First-principles data

[LAK] Mg3SbAs (Cmme), 1.5 GPa: mean density of states in a window of roughly ±0.2 eV centred on EF = 0.031 states/eV per atom
[PBE] titanium zirconium nitride (TiZr2N3) (P-3m1): mean density of states in a window of roughly ±0.2 eV centred on EF = 0.358 states/eV per atom
[PBEsol] sudburyite (palladium antimonide) (P63/mmc), +4.5% biaxial strain in (10-10), no Poisson relaxation: mean density of states in a window of roughly ±0.2 eV centred on EF = 0.489 states/eV per atom
[PBEsol] CeLaTe6, sheet, -0.5% biaxial strain in its plane (remark: doubtful): mean density of states in a window of roughly ±0.2 eV centred on EF = 0.726 states/eV per atom, spin polarization near EF = 64.30 %, highest spin magnetic moment among all atomic sites = 0.583 μB